Formula; Space group; System; Method; Remark; Electron affinity [eV]; observed
ScSbSeTe2; -; two-dimensional (2D) nanosheet; optB88-vdW; doubtful; 4.8; -
β-Si3N4; -; (0001) slab, 5.8 Å thick layer; DFT-PBEsol; -; 3.9; Si3N4 (amorphous): electron affinity 2.1 eV
ZnGePAs; R3m; (11-20) surface, 4.0 Å film; WC; -; 4.3; -
diamond cubic Si; Fd-3m, No. 227; (111) slab, film thickness: 15.8 Å, termination: H; hybrid DFT (HSE06); -; 3.6; -
Li3PS2Se2; P-421m, No. 113; (100) slab, 9.2 Å thick layer; DFT (r2SCAN); -; 3.9; -
SnSSe; -; two-dimensional (2D) nanosheet; DFT-PBEsol; doubtful; 5.4; -
Mo3S4Te2; -; neutral S vacancy (site 1 of 4) in a sheet, 27-atom cell; DFT-PBEsol; doubtful; 4.0; -
galena (PbS); Fm-3m, No. 225; (001) slab, 9.0 Å thick layer; WC; -; 3.5; PbS (Fm-3m): electron affinity 4.6 eV (300 K)